Computed values

1. BiSb₅Te₉, two-dimensional structure, ε = +2% along the shortest lattice translation, zero transverse strain: HSE06@PBE E_vac − E_CBM 4.4 eV
2. Mg₂Br₃F, two-dimensional structure: r²SCAN (remark: doubtful) E_vac − E_CBM 3.5 eV
3. MoSe₂ (molybdenum(IV) selenide), two-dimensional structure: HSE E_vac − E_CBM 3.8 eV
4. SbVC₂, two-dimensional structure: GGA-PBE (remark: doubtful) E_vac − E_CBM 5.2 eV